AgHg<sub>2</sub>AlO<sub>4</sub> [No. 121]
functional: rVV10
DOS near E<sub>F</sub> (about ±0.2 eV): 0.288 states/eV per atom

Ir<sub>2</sub>RhCu [No. 25], at the lattice parameters of Ir<sub>2</sub>RhPt
functional: r2SCAN+SOC
DOS near E<sub>F</sub> (about ±0.2 eV): 1.088 states/eV per atom
average v<sub>F</sub>: 3.072 10⁵ m/s

Cd<sub>2</sub>Ni<sub>3</sub>Si [No. 166], at the lattice parameters of Mg<sub>2</sub>Ni<sub>3</sub>Si
functional: DFT-LDA
DOS near E<sub>F</sub> (about ±0.2 eV): 0.382 states/eV per atom

Sc4Ga2N [I4/mmm]
functional: HSE06 hybrid DFT
DOS near E<sub>F</sub> (about ±0.2 eV): 0.377 states/eV per atom

ZrTi2N [Cmmm]
functional: HSE06 hybrid DFT
DOS near E<sub>F</sub> (about ±0.2 eV): 0.285 states/eV per atom
average v<sub>F</sub>: 4.934 10⁵ m/s

Ta<sub>2</sub>W<sub>2</sub>MoN<sub>5</sub> [No. 156]
functional: DFT (PBEsol)
DOS near E<sub>F</sub> (about ±0.2 eV): 0.409 states/eV per atom
Hill shear modulus: 203.2 GPa
Young's modulus E in the Hill approximation: 516.9 GPa
elastic modulus C<sub>11</sub>: 672.7 GPa
elastic modulus C<sub>12</sub>: 188.2 GPa
elastic modulus C<sub>13</sub>: 232.1 GPa

SrPd [No. 166]
functional: r2SCAN+SOC
DOS near E<sub>F</sub> (about ±0.2 eV): 0.699 states/eV per atom

Ir<sub>6</sub>SiGe [No. 121], +2.25% [001] uniaxial strain, lateral dimensions fixed
functional: r2SCAN-L
DOS near E<sub>F</sub> (about ±0.2 eV): 0.617 states/eV per atom
total energy per atom referenced to zero strain: 9.674 meV/atom
uniaxial stress (+ tensile, − compressive): 9.725 GPa

In<sub>2</sub>BP<sub>2</sub>Sb [No. 156]
functional: HSE06 hybrid DFT
remark: doubtful
DOS near E<sub>F</sub> (about ±0.2 eV): 0.130 states/eV per atom

Ba<sub>2</sub>PdCuP<sub>2</sub> [No. 187]
functional: DFT (PBEsol)
DOS near E<sub>F</sub> (about ±0.2 eV): 0.297 states/eV per atom
Hill shear modulus: 36.53 GPa
Young's modulus E in the Hill approximation: 93.56 GPa
elastic modulus C<sub>11</sub>: 131.3 GPa
elastic modulus C<sub>12</sub>: 60.24 GPa
elastic modulus C<sub>13</sub>: 38.36 GPa

HfZr2CN2 [Immm]
functional: LDA (VWN)
DOS near E<sub>F</sub> (about ±0.2 eV): 0.274 states/eV per atom

SrCa<sub>3</sub>Ge<sub>4</sub> [No. 8]
functional: OFR2
DOS near E<sub>F</sub> (about ±0.2 eV): 0.386 states/eV per atom